unsupported 5-cation-layer (111) slab cleaved from ferroelectric o-Hf$_{0.5}$Zr$_{0.5}$O$_2$ (Pca21), polar c axis, alternating Hf/Zr planes, 2 × (F⁻ added to the positive face, O → F on the negative face) per 45 Å² surface cell by r²SCAN+rVV10 (remark: not checked against measurements; it may have no barrier to the lower form; only metastable) => bulk-normalized polar displacement at the slab center (component along the bulk polarization) 181 %, magnitude of the cation off-centring relative to the anions, parallel to the surface, at the centre of the film 0.419 Å, cation off-centering with respect to the anion sublattice in the middle of the film, toward the positive face 0.315 Å
unsupported 3-cation-layer (111) slab cleaved from ferroelectric o-ZrO$_2$ (Pca21), polar axis [001], coverage of 4 H$_2$O per 46 Å² on each face, with 1 H⁺ per 46 Å² shifted from the positive face to the negative face by r²SCAN+rVV10 (remark: not checked against measurements) => bulk-normalized polar displacement at the slab center (component along the bulk polarization) 102 %, magnitude of the cation off-centring relative to the anions, parallel to the surface, at the centre of the film 0.232 Å, cation off-centering with respect to the anion sublattice in the middle of the film, toward the positive face 0.184 Å
unsupported 8-cation-layer (101) slab cleaved from ferroelectric o-HfO$_2$ (Pca21), polar c axis, 1 O replaced by N on the positive surface and as many H⁺ adsorbed on the negative surface per 36 Å² cell by r²SCAN+rVV10 (remark: not checked against measurements) => bulk-normalized polar displacement at the slab center (component along the bulk polarization) 101 %, magnitude of the cation off-centring relative to the anions, parallel to the surface, at the centre of the film 0.195 Å, cation off-centering with respect to the anion sublattice in the middle of the film, toward the positive face 0.213 Å
free-standing wurtzite (P6_3mc) AlN(10$\bar{1}$0) slab with 6 cation layers, 2×1 lateral supercell (A = 31 Å²), top and bottom surfaces each carrying 2 HF by r²SCAN+rVV10 (remark: not checked against measurements) => bulk-normalized polar displacement at the slab center (component along the bulk polarization) 100 %, magnitude of the cation off-centring relative to the anions, parallel to the surface, at the centre of the film 0.588 Å, abs. OOP polar displacement, cations vs. anions, film center 0.000 Å